Crystal  Symmetry  Case  Theory  Result
Li2Mg2TlGaO6  C2, no. 5  biaxially strained by +1.5% in the (001) plane  r2SCAN  longest Li–neighbour distance in the first coordination sphere 2.375 Å; perpendicular strain ε⊥ along the (001) normal -0.673 %
CsLiCu2Br4  I222  +0.5% uniaxial strain along [100]  r2SCAN  longest Li–neighbour distance in the first coordination sphere 2.556 Å; average lateral strain -0.182 %
Li2ThSnSe4  P2/m, no. 10  biaxially strained by -1% in the (001) plane  r2SCAN  longest Li–neighbour distance in the first coordination sphere 2.940 Å; perpendicular strain ε⊥ along the (001) normal 0.620 %
RbLiCdO2  C2/m, no. 12  biaxially strained by +1% in the (001) plane  r2SCAN  longest Li–neighbour distance in the first coordination sphere 2.105 Å; perpendicular strain ε⊥ along the (001) normal -0.844 %
LiO  C2/m, no. 12  at p = 1.5 GPa  PBEsol  longest Li–neighbour distance in the first coordination sphere 2.031 Å; volume change -1.996 %
anticotunnite Li2O  -  biaxially strained by -2.4% in the (001) plane  r2SCAN  longest Li–neighbour distance in the first coordination sphere 2.021 Å; perpendicular strain ε⊥ along the (001) normal 1.130 %
Li3ClI2  Imm2, no. 44  biaxially strained by +1.5% in the (001) plane  r2SCAN  longest Li–neighbour distance in the first coordination sphere 2.473 Å; perpendicular strain ε⊥ along the (001) normal -2.348 %
ordered LiIn0.5Al0.5Se0.5S1.5  P1, no. 1  -  HSE06  longest Li–neighbour distance in the first coordination sphere 2.560 Å